{"formula": "CsCu₃S₂", "sg": "#12", "case": "with the lattice vectors of TlCu₃S₂", "xc": "DFT-HSE06", "frequency of the lowest Γ-point optical mode (negative values denote imaginary frequencies) [cm^-1]": 26.06}
{"formula": "Na₂Li₂CaP₂", "sg": "#166", "case": "uniaxial strain ε = -2.4% along [11̄00]", "xc": "DFT-PBEsol", "mean atomic volume [Å3/atom]": 18.9}
{"formula": "HfZrNiS₄", "sg": "#8", "case": "biaxially strained by +2% in the (001) plane", "xc": "DFT-PBEsol", "mean atomic volume [Å3/atom]": 18.9}
{"formula": "Sc2O2BrI", "sg": "P4mm", "xc": "DD-r2SCANH", "calculated E_g (direct) [eV]": 4.504}
{"formula": "palladium silicide (Pd₂Si)", "sg": "#166", "xc": "DFT-r2SCAN", "product of resistivity and electron mean free path along the c direction [10⁻¹⁶ Ω m²]": 14.12, "ΔE (vs. P6̄2m phase) [meV per atom]": 87.31}
{"formula": "BiMoN₃", "sg": "#63", "xc": "DFT-HSE06", "mass per unit volume [g cm⁻³]": 7.954, "mean NN distance [angstrom]": 1.913, "lattice parameter a [angstrom]": 3.504, "lattice parameter b [angstrom]": 13.46, "lattice constant c [angstrom]": 6.145, "⟨d⟩ from the Bi site to its 7 NNs [angstrom]": 2.544}
{"formula": "HOF", "sg": "#19", "case": "P = 3 GPa", "xc": "MACE-MPA-0+D3(BJ) (machine-learned potential)", "remark": "doubtful: it relaxed to a cell whose proportions differ from the given one's by over 8%", "mean atomic volume [Å3/atom]": 9.0}
{"formula": "Tl₂ZrF₆", "sg": "#164", "case": "P = 2.5 GPa", "xc": "TPSSh", "calculated band gap [eV]": 5.59}
{"formula": "NbMoCN", "sg": "#187", "xc": "DFT-PBEsol", "frequency of the lowest Γ-point optical mode (negative values denote imaginary frequencies) [cm^-1]": 132.5, "phonon-limited basal-plane resistivity at 300 K [uOhm cm]": 39.45, "phonon-limited resistivity along the c axis at 300 K [uOhm cm]": 81.45, "λ_e-ph": 0.496, "electron mean free path (EMFP) at 300 K [nm]": 4.612}
{"formula": "Ga₃AlNAs₃", "sg": "#38", "xc": "PET-MAD-S 1.6 (machine-learned potential)", "mean atomic volume [Å3/atom]": 19.7}
{"formula": "Ti₂AlSn", "sg": "#119", "xc": "rSCAN", "remark": "doubtful: it includes the strain energy of another functional's geometry", "E_form [eV per atom]": -0.38}
{"formula": "YCr₂SiP", "sg": "#107", "xc": "r2SCAN+SOC", "remark": "not the ground state", "calculated band gap [eV]": 0.00}
{"formula": "Rb₂PdCl₂FBr", "sg": "#38", "xc": "DFT-HSE06", "mean atomic volume [Å3/atom]": 31.2}
{"formula": "LuHBrI", "sg": "#186", "xc": "rVV10", "mean atomic volume [Å3/atom]": 23.6}
{"formula": "RuPt", "sg": "R-3m", "xc": "DFT-HSE06", "electronic DOS in a window of about ±0.2 eV centered on the Fermi energy [states/eV per atom]": 0.705, "⟨v_F⟩ [10⁵ m/s]": 7.244}
{"formula": "Cd₃S₂Se", "sg": "#160", "xc": "vdW-DF-cx", "mean atomic volume [Å3/atom]": 26.2}
{"formula": "BaSrPdSi", "sg": "#160", "xc": "DFT-HSE06", "calculated band gap [eV]": 0.00}
{"formula": "MgZn5S2Te4", "sg": "Cm", "xc": "HISS", "CBM effective mass [m_e]": 0.17}
{"formula": "W3S8O", "sg": "Cmmm", "case": "at 8 GPa", "xc": "DFT-r2SCAN", "maximum first-shell O–neighbour separation r_max [angstrom]": 2.161, "relative change in volume ΔV/V_0 [%]": -8.082}
{"formula": "Ba₂Br₅", "sg": "#72", "case": "biaxially strained by -0.75% in the (001) plane", "xc": "DFT-r2SCAN", "remark": "without LO-TO splitting", "highest phonon wavenumber at q = 0 (without LO–TO splitting) [cm^-1]": 149}
{"formula": "SnGe₂Si₅", "sg": "#25", "xc": "WC", "calculated band gap [eV]": 0.22}
{"formula": "Ti₃N", "sg": "#167", "xc": "WC", "electronic DOS in a window of about ±0.2 eV centered on the Fermi energy [states/eV per atom]": 0.813}
{"formula": "MgCd₄S₅", "sg": "#119", "xc": "BEEF-vdW", "second-order elastic constant C13 [GPa]": 44.98, "second-order elastic constant C33 [GPa]": 62.97, "second-order elastic constant C44 [GPa]": 24.13, "Poisson's ratio from the Hill-averaged bulk and shear moduli": 0.353, "longitudinal acoustic velocity (polycrystalline average) [km s⁻¹]": 4.249, "v_t (polycrystal) [km s⁻¹]": 2.024}
{"formula": "RuGe₂", "sg": "#12", "case": "uniaxial strain ε = -0.5% along [100]", "xc": "DFT-r2SCAN", "lattice parameter a [angstrom]": 8.954, "lattice parameter b [angstrom]": 3.095, "lattice constant c [angstrom]": 7.678, "mass per unit volume [g cm⁻³]": 8.782, "mean NN distance [angstrom]": 2.485, "distance from germanium to the closest atom in its first coordination shell [angstrom]": 2.405}
{"formula": "Sc₂MgZn", "sg": "#123", "case": "with the lattice vectors of Sc₂AgZn", "xc": "AM05", "electronic DOS in a window of about ±0.2 eV centered on the Fermi energy [states/eV per atom]": 1.089, "⟨v_F⟩ [10⁵ m/s]": 2.139}
{"formula": "NbCu₃", "sg": "#221", "xc": "WC", "E_form [eV per atom]": 0.38}
{"formula": "SrCr₂C₂", "sg": "#139", "case": "+1% biaxial (001) strain at constant perpendicular cell length", "xc": "DFT-HSE06", "calculated band gap [eV]": 0.00}
{"formula": "ScInSe₂", "sg": "#194", "case": "biaxially strained by +2% in the (0001) plane", "xc": "DFT-r2SCAN", "E_strain [meV per atom]": 5.589, "average in-plane normal stress (+ tensile, − compressive) [GPa]": 1.713}
{"formula": "GaAl₃N₃P", "sg": "#38", "xc": "PET-OMat-S (machine-learned potential)", "bulk modulus [GPa]": 138}
{"formula": "CaScCu₂Pb₂", "sg": "#164", "case": "+1.5% biaxial (0001) strain at constant perpendicular cell length", "xc": "DFT-PBEsol", "remark": "doubtful", "E_strain [meV per atom]": 4.795}
{"formula": "ZrNbCN", "sg": "#11", "xc": "DFT-r2SCAN", "mean atomic volume [Å3/atom]": 11.8}
{"formula": "MgZn₂S₃", "sg": "#160", "xc": "DFT-r2SCAN", "calculated E_g (direct) [eV]": 2.976}